First-principles data

SrLaRh2In4 [Amm2]
functional: r²SCAN
interband ε2 (3 eV): 13
interband ε2 (5 eV): 6.8